First-principles data

formula  symmetry  functional  remark  energy relative to the composition-weighted average of CdO and CdS in their Fm-3m forms [meV atom⁻¹]
Cd4S3O  Pm-3m  DFT (LDA)  doubtful: it includes the strain energy of another functional's geometry  127.4